First-principles data

4H-SiC(0001), with one H on each top Si atom, Xe atom (no bond to the surface) of reacted XeF2 (split into Xe (with no bond to the surface), HF (with H from the slab, with no bond to the surface) and F (on Si)), coverage 1.02 per nm² by HSE06 ΔSCF on r2SCAN+rVV10 geometries (remark: not checked against measurements; other products may be lower) -> Xe 3d5/2 CLS relative to Xe coordinated to 2 F in an isolated XeF2 molecule -4.70 eV